DFT results

formula & system & functional & remark & result \\
\hline
supported Zn_2 cluster on a single layer of MoSe2 & lowest-energy isomer identified, without surface reaction & r2SCAN+rVV10 & this method missed its lab check & binding energy per atom against isolated adatoms (positive if bound) 0.12 eV; energy to detach one atom as an isolated adatom 0.23 eV; energy per atom relative to the bulk metal 1.37 eV; binding energy per atom against free atoms (positive if bound) 0.32 eV \\
Sb_4 on NH-terminated TiN(111), NH filling every site of the next N layer & lowest-energy isomer identified, without surface reaction & RPBE & the same calculation in r2SCAN+rVV10 missed its lab check; the intact adatom is only metastable; another search's cluster is lower in this method; an idealized termination & binding energy per atom against isolated adatoms (positive if bound) 1.99 eV; energy to detach one atom as an isolated adatom 3.20 eV \\
cluster of 4 Fe atoms on freestanding single-layer MoS2 with one S vacancy per 16 top-layer S sites & lowest-energy isomer identified, without surface reaction & r2SCAN+rVV10 & this method missed its lab check; each separated part has a vacancy of its own; rests on an intact structure that is metastable against reacting with the surface & binding energy per atom against isolated adatoms (positive if bound) -0.37 eV; energy to detach one atom as an isolated adatom -0.21 eV; energy to split into adsorbed clusters of 2 and 2 atoms 0.71 eV \\
a 6-atom Al cluster on bare rutile TiO2(110) & lowest form found, unreacted with the surface & HSE06+D3(BJ)//r2SCAN+rVV10 & the same calculation in r2SCAN+rVV10 missed its lab check; an atom lies within the surface; a much lower form counts as reacted only by a slightly stretched bond; includes the cost of raising sunken adatoms to the surface; the intact adatom is only metastable; rests on an intact structure that is metastable against reacting with the surface; the program warned about an electronic state; depends on the slab's thickness & binding energy per atom against isolated adatoms (positive if bound) -0.99 eV \\
Pt(111)-supported Mg4 cluster & lowest-energy isomer identified, without surface reaction & DFT-PBEsol & the same calculation in r2SCAN+rVV10 missed its lab check & binding energy per atom against isolated adatoms (positive if bound) -0.23 eV; energy to detach one atom as an isolated adatom -0.41 eV; energy per atom relative to the bulk metal -1.32 eV; binding energy per atom against free atoms (positive if bound) 3.03 eV; energy to split into adsorbed clusters of 2 and 2 atoms -0.38 eV \\
3-atom Mg nanocluster on the Si(100)-(2×1) surface whose dimer atoms are each terminated by one H & lowest-energy isomer identified, without surface reaction & rev-vdW-DF2 & the same calculation in r2SCAN+rVV10 missed its lab check; the intact adatom is only metastable & binding energy per atom against isolated adatoms (positive if bound) 0.15 eV; energy to detach one atom as an isolated adatom 0.26 eV \\